First-principles data

Within WC, tetragonal WSi2 in I4/mmm is found to have a density of states within about 0.4 eV of the Fermi energy of 0.137 states/eV per atom.
Al4Ba in #139 was studied in r2SCAN+rVV10, where its density of states within about 0.4 eV of the Fermi energy equals 0.251 states/eV per atom.
RuTiSr2O6 in #123 was studied in LDA (remark: doubtful), where its density of states within about 0.4 eV of the Fermi energy equals 0.352 states/eV per atom and its highest spin magnetic moment among all atomic sites equals 0.000 μ_B.
ordered Hf0.5Zr0.5Ta0.5Nb0.5Se4 in #10 ((1,1) superlattice) was studied in LDA, where its density of states within about 0.4 eV of the Fermi energy equals 0.443 states/eV per atom.
ordered Zr0.5Ti0.5MoN2 in #25 ((2,2) superlattice) was studied in PBE, where its density of states within about 0.4 eV of the Fermi energy equals 0.520 states/eV per atom.
Ga2AlInN2As2 in P3m1 (3 + 3 superlattice) was studied in PBEsol (remark: doubtful: differences from other cells or methods may come from unequal k-meshes, smearings or other settings), where its density of states within about 0.4 eV of the Fermi energy equals 0.246 states/eV per atom.
WNbTi2Zr2N6 in #156 ((2,2) superlattice) was studied in PBEsol, where its density of states within about 0.4 eV of the Fermi energy equals 0.425 states/eV per atom.
WVO4 in Pnc2 was studied in PBEsol, where its density of states within about 0.4 eV of the Fermi energy equals 0.552 states/eV per atom, its spin polarization around the Fermi energy equals -1.43 % and its highest spin magnetic moment among all atomic sites equals 1.370 μ_B.